DFT results

Q: What does HSE06 give for Ti on Mg's site next to a vacancy of Mg in MgO (space group Fm-3m) (charge +1, spin 1/2, about Cs symmetry, nucleus: Mg with 6 O at 2.01 to 2.23 Å, 2.23 Å from the atom with the most spin) (remark: HSE06, which gave the structure, may spread the hole too far; the isotropic part lacks core polarization)?
A: The ²⁵Mg HFC principal component Aii (smallest in magnitude) is 4.02 MHz, the ²⁵Mg HFC principal component Aii (middle in magnitude) is 6.40 MHz and the ²⁵Mg principal hyperfine coupling constant of largest magnitude is 6.40 MHz.